TiTa2NbO8 (Cmm2) / WC (remark: doubtful: it includes the strain energy of another functional's geometry) / formation energy from the elements: -2.78 eV per atom
Al3PAs2 (I-4m2) / LAK / formation energy from the elements: -0.64 eV per atom
B2 W0.5Mo0.5 (Pm-3m) / SCAN / formation energy from the elements: -0.02 eV per atom
ReVS2Te2 (P-6m2) / PET-OMat-S (machine-learned potential) (remark: doubtful: it includes the strain energy of another functional's geometry) / formation energy from the elements: -0.30 eV per atom
B3AlP2As2 (Cm) / DFT (PBEsol) / formation energy from the elements: -0.09 eV per atom
SnCs2BrI5 (I4mm) / DFT (PBE) / formation energy from the elements: -1.10 eV per atom
Pb2ZrTiO6 (Pmm2) / r2SCAN+rVV10 / formation energy from the elements: -2.67 eV per atom
SnTaZrSe6 (P3m1) / rev-vdW-DF2 / formation energy from the elements: -0.80 eV per atom
CrRb3Br6 (I4/mmm) / DFT (PBE) (remark: doubtful: it includes the strain energy of another functional's geometry) / formation energy from the elements: -1.40 eV per atom
MgNaRbF4 (P4/mmm) / SevenNet-0 (machine-learned potential) / formation energy from the elements: -2.87 eV per atom
NiCoSi2 (Pmc21) / DFT (r2SCAN) (remark: doubtful: it includes the strain energy of another functional's geometry) / formation energy from the elements: -0.46 eV per atom
NbHfN2 (C2) / SCAN (remark: doubtful: it includes the strain energy of another functional's geometry) / formation energy from the elements: -1.55 eV per atom
RuCoNi2Ge4 (Pm) / DFT (PBEsol) / formation energy from the elements: -0.33 eV per atom
TiZrS3Se (P3m1) / DFT (r2SCAN) (remark: doubtful: it includes the strain energy of another functional's geometry) / formation energy from the elements: -1.55 eV per atom
Co11Ta5 (P4mm) / DFT (PBEsol) / formation energy from the elements: -0.16 eV per atom
NaMg4LaP4 (P2/m) / PBEsol+D3(BJ) (remark: doubtful: it includes the strain energy of another functional's geometry) / formation energy from the elements: -0.85 eV per atom
MoVB4 (Pmmm) / DFT (PBEsol) / formation energy from the elements: -0.56 eV per atom
LiAg3I4 (C2/m) / MACE-MPA-0 (machine-learned potential) / formation energy from the elements: -0.56 eV per atom
InGa3AlSb5 (Imm2) / PBE+D3(BJ) (remark: doubtful: it includes the strain energy of another functional's geometry) / formation energy from the elements: -0.06 eV per atom
NaICl2 (R-3m) / DFT (LDA) / formation energy from the elements: -1.09 eV per atom
AlGa2InO6 (R3) / SCAN (remark: doubtful: it includes the strain energy of another functional's geometry) / formation energy from the elements: -2.32 eV per atom
ordered Mo0.5W0.5Se2 (P-6m2) / rev-vdW-DF2 (remark: doubtful: it includes the strain energy of another functional's geometry) / formation energy from the elements: -0.59 eV per atom
Pt2Ni4FeMn (P-4m2) / PET-OMat-S (machine-learned potential) / formation energy from the elements: -0.21 eV per atom
ordered CuS0.5Se0.5 (P3m1) / rev-vdW-DF2 / formation energy from the elements: -0.21 eV per atom
NbTaSrBa3Se9 (P3m1) / DFT (PBEsol) / formation energy from the elements: -1.30 eV per atom
AlMg4Sr (P-6m2) / DFT (PBE) (remark: doubtful: it includes the strain energy of another functional's geometry) / formation energy from the elements: 0.02 eV per atom
ordered Sc0.6Ga0.4N (R-3m) / DFT (PBE) (remark: doubtful: it includes the strain energy of another functional's geometry) / formation energy from the elements: -1.17 eV per atom
Cd6S3SeTe2 (P3m1) / DFT (LDA) / formation energy from the elements: -0.50 eV per atom
Al5Mo3 (P4/mmm) / DFT (LDA) / formation energy from the elements: -0.14 eV per atom
VKRb2O8 (I-42m) / DFT (r2SCAN) / formation energy from the elements: -1.45 eV per atom
Zn2Mg5O7 (C2/m) / TPSS (remark: doubtful: it includes the strain energy of another functional's geometry) / formation energy from the elements: -2.41 eV per atom
SiGe (Pmma) / MS2 / formation energy from the elements: 0.03 eV per atom